r²SCAN run on a Si dangling bond (backed by two N and one O) with added Cl near the interface of SiO2 on Si3N4, 0.7 Å into the amorphous Si3N4 from interface 2 (remark: one site in one model; the site was built around H, so may be tight; a lower structure may be missing; not checked against measurements) finished: Cl binding energy at fixed charge state q = 0 (free-atom reference, positive = bound) = 4.24 eV, energy gain on capture of a free Cl atom (positive if bound), Fermi level at the centre of the a-Si₃N₄ gap = 4.18 eV, energy required to remove the Cl atom to a free atom, with the Fermi level at the CBM of amorphous Si₃N₄ = 2.40 eV
rev-vdW-DF2 run on α-cristobalite SiO₂(101) surface with 4.9 single silanol groups per nm², band of the Si-O stretch of OH bonded to Hf and Si (mixed with the motion of the slab's own bonds; one mode per cell) at the reacting site before the step Hf-O-H* + HfCl4 → Hf-O-HfCl3* + HCl (earlier: HfCl4 binds at O-H and loses Cl as HCl, then H2O replaces the grafted group's Cl with OH, releasing HCl (three times)), 1.6 nm² surface cell (remark: not checked against measurements) finished: IR intensity per cell with the field normal to the surface = 15 km/mol